Calculated properties

[HSE] alpha-aluminum(III) oxide (R-3c, no. 167), interstitial Cl (Cl_i), in the lowest form on its migration path (remark: a rival form or path lies close; not checked against measurements): V_rel (q = +1, E_F = VBM) = 21.4 Å3, Ω_rel for q = +1 with E_F at the conduction-band minimum = 29.6 Å3
[DFT-LDA] Be-doped polar orthorhombic HfO2 (Pca2₁) with Be on 9.38% of cation sites and charge-compensating vacancies on 4.69% of O sites, stress-free, one quasi-random Hf29Be3O61 cell, lowest unconstrained path found for polarization reversal in 32 formula units (remark: not checked against measurements; the polar phase is strongly distorted; a more distorted form of the stress-free polar phase is lower): activation barrier for ferroelectric switching = 40.6 meV per formula unit
[r²SCAN] carborundum (P63mc, no. 186), 4H polytype: Bader charge of C (on the site beside 4 Si) = -2.76 e, Bader charge of Si (on the site beside 4 C) = 2.77 e
[PBEsol + Boltzmann transport with electron-phonon scattering] NaTl-type lithium aluminide (remark: the same calculation in r2SCAN missed its lab check on Hall coefficients for a constant mean free path): ordinary Hall coefficient R_0 in the weak-field limit at 295 K (negative for electron-like carriers) = 16.7 ×10⁻¹⁰ m³/C, phonon-limited Hall mobility μ_H at 295 K = 49 cm² V⁻¹ s⁻¹
[r2SCAN+rVV10//rev-vdW-DF2] atomic Cl adsorbed on Cu(111) (remark: the same calculation in rev-vdW-DF2 missed its lab check on binding energies): harmonic free energy of adsorption at 10 Pa and 200 °C = -2.68 eV, harmonic free energy of adsorption at 10 Pa and 300 °C = -2.47 eV, harmonic free energy of adsorption at 10 Pa and 400 °C = -2.27 eV
[CCSD(T)//ωB97X-D3(BJ)] gas-phase dissociative ionization e⁻ + C2H3F → CHF=CH + H⁺ + 2 e⁻, parent molecule: fluoroethylene: 0 K thermochemical threshold energy = 18.50 eV
[HSE06 (partly with r2SCAN force constants) + T-matrix and Boltzmann transport] aluminium nitride, substitutional Ni on the Al site (NiAl), neutral, 3 unpaired electrons, 1e20 defects/cm³, averaged over directions (remark: the same calculation in r2SCAN missed its lab check; leaves out scattering by the defect's spin or reorientation): lattice contribution to the thermal conductivity at 200 K = 301 W m⁻¹ K⁻¹, lattice contribution to the thermal conductivity at 400 K = 140 W m⁻¹ K⁻¹, lattice contribution to the thermal conductivity at 600 K = 94.4 W m⁻¹ K⁻¹
[RPBE-D3//r2SCAN+rVV10] C2H2 adsorbed on α-cristobalite SiO2(101) with 4.9 single silanols per nm², coverage 0.61 per nm², intact (remark: the same calculation in r2SCAN+rVV10 missed its lab check; at best metastable, as a reacted form is lower in r2SCAN+rVV10): adsorption energy E_ads (negative = exothermic) = -0.30 eV
[rev-vdW-DF2//r2SCAN+rVV10] bare (100) face of TiN, reaction Hf(OiPr)4 → C12H27HfO4* + H* (by C-H scission, with the H going to the surface's N; Hf(OiPr)4 = tetraisopropoxohafnium), 1.78 nm² cell (remark: r2SCAN+rVV10 missed its lab check on barriers): activation energy from the adsorbed state = 1.29 eV, TS energy relative to separated reactants = -2.11 eV
[transition-state theory on rev-vdW-DF2//r2SCAN+rVV10] bare (110) face of molybdenum, reaction Mo(PhEt)2 → Mo(PhEt)* + PhEt* (Mo(PhEt)2 = bis(ethylbenzene)molybdenum) at a full inhibitor layer of aniline (bound by aniline → C6H6N* + ½ H2; 2.6 per nm²), 1.54 nm² cell, gas at 10 Pa (remark: not checked against measurements; a structure isn't fully relaxed; from a constrained structure, not a true saddle; its electronic state is in doubt; the final products' energy is unknown; the inhibitors move aside, over an unknown barrier; with estimated vibrations): log10 of the net turnover frequency in s⁻¹ at 150 °C, neglecting competing reactions = -66.4, log10 of the net turnover frequency in s⁻¹ at 250 °C, neglecting competing reactions = -53.9, log10 of the net turnover frequency in s⁻¹ at 350 °C, neglecting competing reactions = -45.4
[LAK on r2SCAN geometries] amorphous phase of InGaZnO4 (270 K/ps quench), O atom (bonded to 2 In and 1 Zn; 2.84 Å from the defect) at an O vacancy (charge 0; the missing O was bonded to 2 In and 1 Ga; nearest metals Ga at 1.7 Å, In at 2.0 Å, In at 2.5 Å, Zn at 2.9 Å and In at 3.0 Å) (remark: such values missed their lab check; a learned potential made the glass): C_Q(¹⁷O) = 4.64 MHz
[r2SCAN+rVV10] short-circuited Cr(001)/BaTiO3(001)/Cr(001) capacitor with a tetragonal P4mm film, 17 cation planes thick, ending in BaO, bcc Cr strained to fit the film, abrupt single-domain model, polarity named as it started, planes counted from the interface that the polarization points away from (remark: not checked against measurements; the film lost most of its polarization as it relaxed): out-of-plane component of the cation–anion relative polar displacement for cation layer 1 = 0.57 Å, out-of-plane component of the cation–anion relative polar displacement for cation layer 2 = 0.25 Å, out-of-plane component of the cation–anion relative polar displacement for cation layer 3 = 0.19 Å, out-of-plane component of the cation–anion relative polar displacement for cation layer 4 = 0.18 Å, out-of-plane component of the cation–anion relative polar displacement for cation layer 5 = 0.13 Å, out-of-plane component of the cation–anion relative polar displacement for cation layer 6 = 0.14 Å